Calculated properties

## InGaZnO₄ in the amorphous phase, O atom (bonded to 1 In, 1 Ga and 1 Zn; 2.82 Å from the defect) at interstitial H (charge +1; as a hydroxyl; nearest metals In at 2.5 Å, In at 2.7 Å, In at 2.7 Å, Ga at 2.7 Å and Ga at 2.8 Å)
r2SCAN results
remark: such values missed their lab check; a learned potential made the glass
C_Q (e²qQ/h) of ¹⁷O: 4.36 MHz
EFG tensor asymmetry: 0.74